Simulation summary

Mg3O2Te (P-3m1, No. 164) / GGA-PBE (remark: doubtful: differences from other cells or methods may come from unequal k-meshes, smearings or other settings) / elastic tensor component C44 40.63 GPa / polycrystalline Poisson's ratio ν (Hill average) 0.342 / longitudinal wave velocity of the polycrystalline aggregate 5.322 km/s / polycrystalline transverse sound velocity 2.606 km/s / Debye temperature from elastic wave velocities 355.6 K
Sr2HfGeO6 (Fm-3m, No. 225) / r2SCAN+rVV10 / elastic tensor component C44 114.3 GPa / polycrystalline Poisson's ratio ν (Hill average) 0.248 / longitudinal wave velocity of the polycrystalline aggregate 7.002 km/s / polycrystalline transverse sound velocity 4.051 km/s / Debye temperature from elastic wave velocities 581.3 K